Computed values

rev-vdW-DF2 run on α-cristobalite SiO2(101) surface with 4.9 single silanol groups per nm², band of the symmetric Si-C stretch of CH3 bonded to Si (mixed with the symmetric Si-O stretch of O bonded to two Si; one mode per cell) at the reacting site before the step O-SiMe3* + MoO2Cl2 → O-MoO2Cl* + SiMe3Cl (earlier: SiMe3(NMe2) binds at O-H and loses NMe2 as HNMe2), cell area 1.6 nm² (remark: not checked against measurements; less sure, as it couples to atoms that were held) finished: IR band intensity per simulation cell (electric field along the surface normal) = 4.5 km/mol